{"formula": "CsGeBr3", "sg": "Cmcm", "xc": "r2SCAN+rVV10", "magnetic moment [μB per atom]": 0.00}
{"formula": "Ge2S3", "sg": "C2/c", "xc": "r2SCAN+rVV10", "magnetic moment [μB per atom]": 0.00}
{"formula": "NaBi2InO6", "sg": "R3", "xc": "DFT (r2SCAN)", "magnetic moment [μB per atom]": 0.00}
{"formula": "KLiBaZnF6", "sg": "F-43m", "xc": "DFT (r2SCAN)", "magnetic moment [μB per atom]": 0.00}
{"formula": "Li2Sn3", "sg": "P4/mbm", "xc": "DFT (r2SCAN)", "magnetic moment [μB per atom]": 0.00}
{"formula": "FeBe3", "sg": "P63/mmc", "xc": "DFT (r2SCAN)", "magnetic moment [μB per atom]": 0.45}
{"formula": "NbRhZn2", "sg": "F-43m", "xc": "DFT (r2SCAN)", "magnetic moment [μB per atom]": 0.00}
{"formula": "cubic perovskite KCaH3", "xc": "r2SCAN+rVV10", "magnetic moment [μB per atom]": 0.00}
{"formula": "Rb4Br", "sg": "P-3m1", "xc": "optB86b-vdW", "magnetic moment [μB per atom]": 0.00}
{"formula": "CsPb2S2F", "sg": "Imm2", "xc": "DFT (r2SCAN)", "magnetic moment [μB per atom]": 0.00}
{"formula": "ZrNi2Ge2", "sg": "I4/mmm", "xc": "DFT (PBE)", "magnetic moment [μB per atom]": 0.00}
{"formula": "Ca2GaSi3", "sg": "P3m1", "xc": "r2SCAN+rVV10", "magnetic moment [μB per atom]": 0.00}
{"formula": "RbNaBe2P2", "sg": "P-3m1", "xc": "DFT (r2SCAN)", "magnetic moment [μB per atom]": 0.00}
{"formula": "Rb2AgAsCl6", "sg": "Fm-3m", "xc": "r2SCAN+rVV10", "magnetic moment [μB per atom]": 0.00}
{"formula": "FrUTaO6", "sg": "P21/m", "xc": "DFT (PBEsol)", "magnetic moment [μB per atom]": 0.00}
{"formula": "ZrF3", "sg": "P4/ncc", "xc": "DFT (r2SCAN)", "magnetic moment [μB per atom]": 0.00}
{"formula": "AcSn2", "sg": "Cmcm", "xc": "DFT (PBE)", "magnetic moment [μB per atom]": 0.00}
{"formula": "cubic perovskite CaCoH3", "xc": "DFT (PBEsol)", "magnetic moment [μB per atom]": 0.00}
{"formula": "LaBr", "sg": "R-3m", "xc": "r2SCAN+rVV10", "magnetic moment [μB per atom]": 0.00}
{"formula": "PbThI6", "sg": "P312", "xc": "rev-vdW-DF2", "magnetic moment [μB per atom]": 0.00}
{"formula": "LaPO4", "sg": "P6422", "xc": "DFT (r2SCAN)", "magnetic moment [μB per atom]": 0.00}
{"formula": "LiVB4", "sg": "P6/mmm", "xc": "DFT (r2SCAN)", "magnetic moment [μB per atom]": 0.00}
{"formula": "CaCu2Te2", "sg": "P-3m1", "xc": "r2SCAN+rVV10", "magnetic moment [μB per atom]": 0.00}
{"formula": "(HF)3(NF3)", "sg": "R3", "xc": "r2SCAN+rVV10", "magnetic moment [μB per atom]": 0.00}
{"formula": "K2Pd3Se4", "sg": "Fddd", "xc": "DFT (r2SCAN)", "magnetic moment [μB per atom]": 0.00}
{"formula": "CsSnS3", "sg": "P-1", "xc": "r2SCAN+rVV10", "magnetic moment [μB per atom]": 0.00}
{"formula": "TlBi3O4Br2", "sg": "Amm2", "xc": "DFT (r2SCAN)", "magnetic moment [μB per atom]": 0.00}
{"formula": "NaZrTcH6", "sg": "R-3m", "xc": "DFT (r2SCAN)", "magnetic moment [μB per atom]": 0.00}
{"formula": "antifluorite Be2C", "xc": "DFT (LDA)", "magnetic moment [μB per atom]": 0.00}
{"formula": "Ag2Pb3Bi", "sg": "Fmm2", "xc": "DFT (r2SCAN)", "magnetic moment [μB per atom]": 0.00}
{"formula": "CaGeN2", "sg": "I-42d", "xc": "r2SCAN+rVV10", "magnetic moment [μB per atom]": 0.00}
{"formula": "CaGaSnH", "sg": "P3m1", "xc": "r2SCAN+rVV10", "magnetic moment [μB per atom]": 0.00}